Calculated properties

| formula | space group | system | theory | result |
|---|---|---|---|---|
| SrMg2P2O8 | P-3 | - | r2SCAN+rVV10 | mean atomic volume 14 Å³/atom |
| platinum palladium phosphide (PtPd₃P) | C2/m | - | HSE | calculated band-gap energy 0.0 eV |
| intermetallic Mg₅Ni | P4/mmm | (110) surface, d_slab = 8.8 Å | HSE | WF 3.7 eV |
| V2MoMn | - | (110) film, about 8 Å thick | optB86b-vdW | WF 4.9 eV |
| ZnSiO3 | R3m | In substituting for Zn, 1 in 7 | r²SCAN | a-axis length 3.157 angstrom; c-axis lattice parameter 16.77 angstrom; ⟨d⟩ from the doped site to its 6 NNs 2.173 angstrom; volume change per atom 2.766 % |
| intermetallic Cu₅Sn | Cmmm | (100) surface, d_slab = 5.7 Å | r²SCAN | mean nearest-neighbour distance 2.514 angstrom; distance between the top and bottom atomic planes of the slab 4.534 angstrom; smallest interatomic separation 2.420 angstrom |
| intermetallic Pt₂Cu | Cmcm | (100) surface, d_slab = 7.5 Å | GGA-PBEsol | surface formation energy 2.1 J/m2 |
| magnesium zinc oxide (MgZn₂O₃) | P-3m1 | (11-20) surface, d_slab = 9.0 Å | optB88-vdW | CBM depth below vacuum 4.2 eV |